DFT results

We ran HSE06 on a platinum interstitial defect in InP (charge state q = 0) (remark: from a small supercell, whose images affect the defect strongly; rough, as an atom is too loosely held to be harmonic) and found that its force constant k of the Pt–P stretch (2 nearest P atoms) is 5.5 eV/Å², its radial force constant of the shortest Pt–In pair is 8.2 eV/Å², its Pt–P stretching force constant for the 3rd nearest P atom is 0.1 eV/Å² and its Pt–In stretching force constant for the 2nd to 3rd nearest In atoms is 3.1 eV/Å².